According to transition-state theory on optB88-vdW//r2SCAN+rVV10, the reaction Ru(dmbd)(CO)3 → Ru(dmbd)(CO)2* + CO (Ru(dmbd)(CO)3 = tricarbonyl(2,3-dimethylbutadiene)ruthenium) on hydroxylated (-111) surface of monoclinic HfO2 with terminal and bridging OH coverages of 2.3 and 2.3 nm⁻², respectively (1.31 nm² supercell, gas pressure 10 Pa) (remark: not checked against measurements; with estimated vibrations) has an E_A (Arrhenius) for volatile product desorption at 250 °C of 0.61 eV and a decadic logarithm of the rate constant for release of the gaseous product from the surface in s⁻¹ at 250 °C of 7.8.
According to transition-state theory on optB88-vdW//r2SCAN+rVV10, HfCl4 adsorbed on a full inhibitor layer of (dimethylamino)trimethylsilane (bound by SiMe3(NMe2) → SiC5H14N* + ½ H2; 1.9 per nm²), less one molecule per cell, on distorted cubic TaN(100), bare (1.54 nm² supercell, gas pressure 10 Pa) (remark: not checked against measurements; its electronic state is in doubt; the ideal slab's distortion is peculiar to this cell; with estimated vibrations) has a lg θ_eq for molecular adsorption at 250 °C, with no reactions considered of 0.0.
According to rev-vdW-DF2//r2SCAN+rVV10, the reaction Mo(C6H6)2 → C12H11Mo* + H* (by C-H scission) at a full inhibitor layer of aniline (bound by aniline → C6H6N* + ½ H2; 2.7 per nm²) on clean (110) facet of W (in-plane cell area 1.48 nm²) (remark: not checked against measurements; the inhibitors move aside, over an unknown barrier) has an energy barrier with respect to the adsorbed state of 1.38 eV.
At the transition-state theory on optB88-vdW//r2SCAN+rVV10 level, tricarbonyl(trimethylenemethane)ruthenium adsorbed on a full inhibitor layer of phenol (bound by phenol + OH* → C6H5O* + H2O; 4.1 per nm²) on amorphous SiO2 surface bearing 4.1 OH groups per nm² (in-plane cell area 1.45 nm²) (remark: not checked against measurements; one patch of a glass that a learned potential made; the slab has a lower form; with estimated vibrations) shows a 150 °C rate constant for desorption as the intact molecule, as log10(k/s⁻¹) of 10.2, a 250 °C rate constant for desorption as the intact molecule, as log10(k/s⁻¹) of 11.6 and a 350 °C rate constant for desorption as the intact molecule, as log10(k/s⁻¹) of 12.5.
According to optB88-vdW//r2SCAN+rVV10, the reaction [C4H9S]* + Hf(NMe2)4 → NMe2* + [C4H9S]Hf(NMe2)3 (Hf(NMe2)4 = tetrakis(dimethylamido)hafnium) at a full inhibitor layer of butanethiol (bound by BuSH → C4H9S* + H*; 4.4 per nm²), less one molecule per cell, on bare NiSi(010), in the setting Pnma, whose b is the shortest axis (1.13 nm² cell) (remark: not checked against measurements; from a constrained structure, not a true saddle; the reference layer relaxed to a lower form; the slab has a lower form) has an apparent activation energy relative to the separated reactants of 1.32 eV.
According to transition-state theory on optB88-vdW//r2SCAN+rVV10, the reaction HfCl4 → HfCl4 (which only trades Cl with the surface, and is left with no bond to it) on β-Si3N4(0001) with Cl and NH coverages of 6.0 and 6.0 nm⁻² (1.50 nm² supercell, gas pressure 10 Pa) (remark: r2SCAN+rVV10 missed its lab check on sticking probabilities; a product has no bond to the surface, and might desorb) has a decadic logarithm of the reverse reaction rate constant, k in s⁻¹, at 250 °C of -3.1.
At the transition-state theory on optB88-vdW//r2SCAN+rVV10 level, MoO2Cl2 adsorbed on a full inhibitor layer of butanethiol (bound by BuSH → C4H9S* + ½ H2; 6.5 per nm²), less one molecule per cell, on pristine NiAl(110) (in-plane cell area 0.92 nm²) (remark: not checked against measurements; it binds more strongly between the inhibitors; the adsorbed precursor is ionized, so this holds only at about one per cell; the reference layer relaxed to a lower form; with estimated vibrations) shows an Arrhenius activation energy E_a,des for desorption of the intact molecule, T = 400 °C of 0.84 eV, a 250 °C rate constant for desorption as the intact molecule, as log10(k/s⁻¹) of 8.3, a 400 °C rate constant for desorption as the intact molecule, as log10(k/s⁻¹) of 10.2 and a 550 °C rate constant for desorption as the intact molecule, as log10(k/s⁻¹) of 11.3.
At the transition-state theory on rev-vdW-DF2//r2SCAN+rVV10 (no better than guessing on published processes) level, the initial uptake of MoO2Cl2 with no inhibitor on Si(100)-(2×1), with one NH2 and one H on each dimer, and every NH2 on the same side of the row versus amorphous HfO2 with 6.7 OH per nm² (precursor at 10 Pa) (remark: this method missed its lab check on sticking probabilities; first steps on ideal surfaces, not a film's selectivity; one patch of a glass that a learned potential made; this approach missed its lab check on selectivity) shows a lg[R(nitrided Si)/R(HfO2)], T = 250 °C of -1.4, a lg[R(nitrided Si)/R(HfO2)], T = 400 °C of -1.8 and a lg[R(nitrided Si)/R(HfO2)], T = 550 °C of -2.1.
According to HSE06-D3(BJ)//r2SCAN+rVV10, the reaction Si-H* + MoCl5 → Si-Cl* + MoHCl4 at a full inhibitor layer of (dimethylamino)trimethylsilane (bound by SiMe3(NMe2) + H* → SiC3H9* + C2H7N; 3.4 per nm²), less one molecule per cell, on Si(100)-(2×1) surface with one OH and one H per dimer and all OH groups aligned on one side of the row (in-plane cell area 1.18 nm²) (remark: not checked against measurements) has a reaction energy from the separated reactants to the adsorbed products of -1.10 eV and a reaction energy from the separated reactants to the separated products of -0.40 eV.
At the rev-vdW-DF2//r2SCAN+rVV10 level, the reaction O-[C3H9Si]* + InCp → O-In* + [C3H9Si]C5H5 (InCp = (cyclopentadienyl)indium) at a full inhibitor layer of (dimethylamino)trimethylsilane (bound by SiMe3(NMe2) + H* → SiC3H9* + C2H7N; 2.7 per nm²), less one molecule per cell, on amorphous Al2O3 with 7.2 OH per nm² (1.11 nm² cell) (remark: not checked against measurements; one patch of a glass that a learned potential made; the slab has a lower form) shows an apparent activation energy relative to the separated reactants of 1.60 eV, an energy barrier with respect to the adsorbed state of 2.36 eV, a reaction energy from the separated reactants to the adsorbed products of 1.00 eV and a reaction energy from the separated reactants to the separated products of 1.67 eV.
According to transition-state theory on optB88-vdW//r2SCAN+rVV10, bis(cyclopentadienyl)cobalt adsorbed on a full inhibitor layer of bis(dimethylamino)dimethylsilane (bound by SiMe2(NMe2)2 → SiC6H17N2* + ½ H2; 1.9 per nm²), less one molecule per cell, on clean (0001) facet of Ru (in-plane cell area 1.57 nm²) (remark: not checked against measurements; with estimated vibrations) has an Arrhenius activation energy E_a,des for desorption of the intact molecule, T = 250 °C of 1.10 eV, a 150 °C rate constant for desorption as the intact molecule, as log10(k/s⁻¹) of 4.7, a 250 °C rate constant for desorption as the intact molecule, as log10(k/s⁻¹) of 7.2 and a 350 °C rate constant for desorption as the intact molecule, as log10(k/s⁻¹) of 8.9.
At the optB88-vdW//r2SCAN+rVV10 level, the reaction Si(nPr)(OMe)3 → Si(nPr)(OMe)2* + OMe* (with one of the surface's OH pulled off it and onto the Si; Si(nPr)(OMe)3 = trimethoxy(propyl)silane) on hydroxylated (-111) surface of monoclinic ZrO2, with 4.5 bridging OH groups per nm² (in-plane cell area 1.33 nm²) (remark: r2SCAN+rVV10 missed its lab check on barriers; a higher saddle may lie on the way) shows an apparent activation energy relative to the separated reactants of -1.43 eV.
At the r2SCAN+rVV10 level, RuO4 adsorbed on a full inhibitor layer of butyltrihydroxysilane (bound by Si(nBu)(OH)3 → SiC4H11O3* + ½ H2; 5.4 per nm²), less one molecule per cell, on clean (111) facet of Cu (in-plane cell area 1.48 nm²) (remark: not checked against measurements; includes a rearrangement of the surface; it binds more strongly between the inhibitors; the reference layer relaxed to a lower form) shows an E_ads of the molecule (negative = bound) of -0.80 eV.
At the rev-vdW-DF2//r2SCAN+rVV10 level, the reaction O-H* + Hf(OtBu)4 → O-Hf(OtBu)3* + tBuOH (Hf(OtBu)4 = tetrakis(tert-butoxo)hafnium) on OH-passivated 4H-SiC(0001) (one Si–OH bond per topmost Si) (in-plane cell area 1.80 nm²) (remark: not checked against measurements; on the hexagonally stacked one of this polytype's two terraces) shows a reaction energy from the separated reactants to the separated products of -1.18 eV.
At the transition-state theory on optB88-vdW//r2SCAN+rVV10 level, tetrakis(dimethylamido)hafnium adsorbed on a full inhibitor layer of pyridine (bound by pyridine → C5H4N* + ½ H2; 4.2 per nm²), less one molecule per cell, on clean (111) facet of Pt (in-plane cell area 1.67 nm²) (remark: not checked against measurements; with estimated vibrations) shows an Arrhenius activation energy E_a,des for desorption of the intact molecule, T = 250 °C of 0.96 eV, a 150 °C rate constant for desorption as the intact molecule, as log10(k/s⁻¹) of 7.6, a 250 °C rate constant for desorption as the intact molecule, as log10(k/s⁻¹) of 9.9 and a 350 °C rate constant for desorption as the intact molecule, as log10(k/s⁻¹) of 11.3.
According to optB88-vdW//r2SCAN+rVV10, dicarbonyl(methylcyclopentadienyl)(nitrosyl)molybdenum adsorbed on a full inhibitor layer of aniline (bound by aniline → C6H6N* + ½ H2; 4.5 per nm²), less one molecule per cell, on pristine TiN(100) (in-plane cell area 1.78 nm²) (remark: not checked against measurements; its electronic state is in doubt) has an E_ads of the molecule (negative = bound) of -0.94 eV.
At the transition-state theory on r2SCAN+rVV10 level, MoO2Cl2 adsorbed on a full inhibitor layer of (dimethylamino)trimethylsilane (bound by SiMe3(NMe2) → SiC3H9* + C2H6N*; 1.1 per nm²) on Mo(110), with half a layer of O in threefold hollows (2×1) (1.82 nm² cell) (remark: not checked against measurements; the inhibitors move aside, over an unknown barrier; with estimated vibrations) shows an Arrhenius activation energy E_a,des for desorption of the intact molecule, T = 400 °C of 2.37 eV, a log10 of the prefactor of molecular desorption in s⁻¹ at 400 °C of 17.8, a 250 °C rate constant for desorption as the intact molecule, as log10(k/s⁻¹) of -5.0, a 400 °C rate constant for desorption as the intact molecule, as log10(k/s⁻¹) of 0.1 and a 550 °C rate constant for desorption as the intact molecule, as log10(k/s⁻¹) of 3.3.
According to transition-state theory on ωB97M-V//r2SCAN+rVV10, the reaction MoO2Br* + H2 → MoHOBr(OH)* on non-crystalline TiO2 with 4.1 OH nm⁻², on which O-H* + MoO2Br2 → O-MoO2Br* + HBr has taken place (1.46 nm² supercell, gas pressure 10 Pa) (remark: not checked against measurements; one patch of a glass that a learned potential made; the precursor's own reaction is doubtful; with estimated vibrations) has a log10(k/s⁻¹) from the adsorbed state at 250 °C of -7.1.
At the r2SCAN+rVV10 level, the reaction MoOCl3* + H2 → MoHOCl2* + HCl on amorphous MoO3 with 4.1 OH per nm² (a model of molybdenum's native oxide), carrying the product of MoOCl4 → MoOCl3* + Cl* (in-plane cell area 1.46 nm²) (remark: one patch of a glass that a learned potential made; the precursor's own reaction is doubtful) shows a transition-state Bader charge of the reacting Mo atom of 2.45 e and a transition-state Bader charge of the reacting Cl atom of -0.36 e.
At the transition-state theory on optB88-vdW//r2SCAN+rVV10 level, the reaction O-H* + Hf(NMe2)4 → O-Hf(NMe2)3* + HNMe2 (Hf(NMe2)4 = tetrakis(dimethylamido)hafnium) at a full inhibitor layer of pyridine (bound by pyridine → pyridine*; 1.9 per nm²), less one molecule per cell, on disordered RuO2/Ru(0001) with 3.8 OH nm⁻², a stand-in for ruthenium's native oxide (1.57 nm² supercell, gas pressure 10 Pa) (remark: not checked against measurements; from a constrained structure, not a true saddle; its electronic state is in doubt; one patch of a glass that a learned potential made; with estimated vibrations) shows a decadic logarithm of the reverse reaction rate constant, k in s⁻¹, at 250 °C of 10.9 and a log10 of the reactive sticking probability at 250 °C of 0.0.
At the ωB97M-V//r2SCAN+rVV10 level, the reaction Mo(CO)6 → Mo(CO)5* + CO on Si-OH/Ge-H-terminated Si0.5Ge0.5(100), every dimer having OH on its Si and H on its Ge, on alternate sides of the row (in-plane cell area 1.22 nm²) (remark: not checked against measurements; one random arrangement of the alloy) shows a reaction energy from the separated reactants to the adsorbed products of 0.08 eV, a reaction energy from the separated reactants to the separated products of 0.28 eV and a byproduct desorption energy, E_des of 0.20 eV.
At the transition-state theory on rev-vdW-DF2//r2SCAN+rVV10 (no better than guessing on published processes) level, the initial uptake of (cyclopentadienyl)trimethoxohafnium with no inhibitor on clean Cu(111) vs. amorphous HfO2 with 6.7 OH/nm² (p_precursor = 10 Pa) (remark: this method missed its lab check on sticking probabilities; first steps on ideal surfaces, not a film's selectivity; one patch of a glass that a learned potential made; the limits are for a further step that takes 1 s or no time; this approach missed its lab check on selectivity; uptake on HfO2 may be too high) shows a lower bound on log10(r_uptake on Cu(111) / r_uptake on HfO2) at 350 °C of -8.5.
At the transition-state theory on HSE06-D3(BJ)//r2SCAN+rVV10 level, the reaction O-H* + HfCl4 → O-HfCl3* + HCl at a full inhibitor layer of 3-hexyne (bound by hexyne + H* → C6H11*; 2.8 per nm²), less one molecule per cell, on w-CoO(0001) with a bridging OH density of 5.7 × 10¹⁴ cm⁻² (Co native oxide model) (1.40 nm² supercell, gas pressure 10 Pa) (remark: not checked against measurements; from a constrained structure, not a true saddle; the products lie above the transition state; with estimated vibrations) shows an Arrhenius parameter E_a for the rate constant from the adsorbed state at 250 °C of 1.15 eV, a log10(k/s⁻¹) from the adsorbed state at 250 °C of 2.0 and a log10 of the reactive sticking probability at 250 °C of 0.0.
According to transition-state theory on optB88-vdW//r2SCAN+rVV10, bis(ethylcyclopentadienyl)ruthenium adsorbed on a full inhibitor layer of trimethoxy(propyl)silane (bound by Si(nPr)(OMe)3 → SiC6H15O3* + ½ H2; 1.4 per nm²) on clean (0001) facet of Co (1.47 nm² supercell, gas pressure 10 Pa) (remark: not checked against measurements; the inhibitors move aside, over an unknown barrier; with estimated vibrations) has a lg θ_eq for molecular adsorption at 250 °C, with no reactions considered of -4.1.
According to ωB97M-V//r2SCAN+rVV10, the reaction O-H* + Ru(cymene)(chd) → O-Ru(chd)(cymene·H)* (Ru(cymene)(chd) = (1,3-cyclohexadiene)(p-cymene)ruthenium) on amorphous Ta2O5 surface bearing 4.7 OH groups per nm² (in-plane cell area 1.27 nm²) (remark: r2SCAN+rVV10 missed its lab check on barriers; a lower path may exist; one patch of a glass that a learned potential made; the slab has a lower form) has an energy barrier with respect to the adsorbed state of 1.79 eV and an apparent activation energy relative to the separated reactants of 0.16 eV.
At the rev-vdW-DF2//r2SCAN+rVV10 level, the reaction Ru(tmm)(CO)3 → Ru(tmm)(CO)2* + CO (Ru(tmm)(CO)3 = tricarbonyl(trimethylenemethane)ruthenium) at a full inhibitor layer of 3-hexyne (bound by hexyne + H* → C6H11*; 2.7 per nm²), less one molecule per cell, on OH-terminated a-WO3 (4.1 OH/nm²) as a model for tungsten native oxide (in-plane cell area 1.46 nm²) (remark: not checked against measurements; one patch of a glass that a learned potential made) shows a reaction energy from the separated reactants to the adsorbed products of 1.01 eV and a reaction energy from the separated reactants to the separated products of 1.02 eV.